Calculated properties

| Formula | Symmetry | System | Functional | Remark | Energy of formation [eV] |
|---|---|---|---|---|---|
| Pd<sub>12</sub>Mo | #204 | neutral molybdenum-on-palladium antisite defect, 26-atom cell, Pd-rich | DFT-r2SCAN | - | 0.02 |
| BiBa<sub>4</sub>P | #123 | neutral bismuth vacancy, 24-atom cell, from the pure elements | SevenNet-0 (machine-learned potential) | - | 3.16 |
| Ga<sub>4</sub>Zn<sub>3</sub>Sr<sub>2</sub>Si | #115 | neutral gallium vacancy (site 1 of 3), 30-atom cell, from the pure elements | DFT-PBEsol | - | 1.32 |
| Al<sub>3</sub>Cu<sub>4</sub>Ag | #51 | neutral aluminum-on-silver antisite defect, 32-atom cell, from the pure elements | DFT-r2SCAN | - | -0.44 |
| La3Rh2CuIn3 | P31m | neutral La-on-In antisite, 27-atom cell, from the pure elements | DFT-PBEsol | - | 0.72 |
| In<sub>3</sub>Zr<sub>5</sub> | #193 | neutral indium-on-zirconium antisite defect (8-fold site), 32-atom cell, Zr-rich | DFT-HSE06 | doubtful: it includes the strain energy of another functional's geometry | 1.41 |
| Y3Pt2Au3 | P31m | neutral Pt-on-Au antisite, 24-atom cell, from the pure elements | r²SCAN+SOC | doubtful: it includes the strain energy of another functional's geometry | -0.30 |
| SrZrCu10 | Pmmm | neutral Cu vacancy (site 4 of 5), 24-atom cell, from the pure elements | DFT-HSE06 | doubtful: it includes the strain energy of another functional's geometry | 0.72 |
| In<sub>4</sub>CuAg | #66 | neutral indium vacancy (site 2 of 2), 36-atom cell, from the pure elements | DFT-r2SCAN | - | 0.59 |
| Sr3Bi2 | R-3c | neutral H interstitial, 30-atom cell, Bi-rich | MACE-MPA-0 (machine-learned potential) | - | 0.01 |
| Rb2GeAs2 | Ibam | neutral Rb interstitial, 30-atom cell, from the pure elements | r²SCAN+D3(BJ) | doubtful: it includes the strain energy of another functional's geometry | 0.81 |
| CuHg2GaTe4 | I-4 | neutral Te-on-Hg antisite (site 1 of 2), 32-atom cell, from the pure elements | DFT-PBEsol | doubtful | 1.58 |
| Mg6LaSc | P4/mmm | neutral Mg vacancy defect (next to 2 La, 10 Mg and 2 Sc), 32-atom supercell, referenced to the pure elements | r²SCAN+D3(BJ) | - | 1.18 |
| Co<sub>3</sub>VZr<sub>2</sub> | #166 | neutral vanadium-on-zirconium antisite defect, 24-atom cell, from the pure elements | MS-PBEl | doubtful: it includes the strain energy of another functional's geometry | 0.40 |
| V<sub>2</sub>TiHf<sub>2</sub>Se<sub>10</sub> | #164 | neutral titanium-on-hafnium antisite defect, 45-atom cell, from the pure elements | HSE06+D3(BJ) | doubtful: it includes the strain energy of another functional's geometry | 0.88 |
| Mo<sub>3</sub>WP<sub>6</sub>As<sub>2</sub> | #8 | neutral arsenic-on-molybdenum antisite defect (site 3 of 3), 36-atom cell, from the pure elements | DFT-PBEsol | - | 4.03 |